| Crystal | Space group | Method | Result |
|---|---|---|---|
| brownmillerite GaMnCa2O5 | Ima2, #46 | DFT (r2SCAN) | G 62 GPa; Young's modulus 162 GPa |
| Cd21PbLi2Se24 | R3, #146 | r2SCAN+rVV10 | ΔE_f -0.72 eV atom⁻¹ |